Simulation summary

[r²SCAN] Be₃B₂C (Pnma): formation energy = -0.10 eV per atom
[r²SCAN+U+rVV10] BiCoMn₂O₆ (Pca2₁): formation energy = -1.67 eV per atom
[r²SCAN+rVV10] Nb3P4 (C2/m): formation energy = -0.70 eV per atom
[r²SCAN+rVV10] LaYSiS₅ (P4/nmm): formation energy = -1.68 eV per atom
[r²SCAN+rVV10] LaAl3Te6 (I222): formation energy = -0.85 eV per atom
[r²SCAN] Y₂Pt₃Si (Pc): formation energy = -1.22 eV per atom
[r²SCAN] LiTiO₂ (I4₁/amd): formation energy = -2.87 eV per atom
[r²SCAN] VGaSi₂ (P4₂/mnm): formation energy = 0.02 eV per atom
[r²SCAN] In₂N (P4̄m2): formation energy = 0.02 eV per atom
[r²SCAN] FeN (Cmcm): formation energy = -0.04 eV per atom
[r²SCAN+rVV10] MoNSeO₇ (P1̄): formation energy = -1.12 eV per atom
[r²SCAN] Sr₃V₂O₈ (R3̄m): formation energy = -3.12 eV per atom